DFT results

HSE06+SOC run on In0.6875Al0.3125P/MgS interface on Ge(110) (remark: this method failed a lab check: barrier for electrons) finished: electron barrier from the first layer into the second = 0.374 eV
HSE06+SOC run on In0.4375Ga0.5625As0.6875P0.3125/In0.5Al0.5P interface on GaAs(001) finished: electron barrier from the first layer into the second = 0.313 eV, hole barrier from the first layer into the second = 0.749 eV, calculated first layer's gap = 1.14 eV, calculated second layer's gap = 2.20 eV